Computed values

gaseous WSF3⁺, singlet, cation of: trifluorosulfidotungsten by ωB97X-D3(BJ) => W-S distance 2.047 Å, W-F distance (center to ligand) 1.798 Å, F-W-F angle 112 degrees, F-W-S angle 106 degrees
gaseous WSF4, name: tetrafluorosulfidotungsten by ωB97X-D3(BJ) => W-S distance 2.077 Å, W-F distance (center to ligand) 1.850 Å, smallest F-W-F angle 86 degrees, largest F-W-F angle 149 degrees, F-W-S angle 106 degrees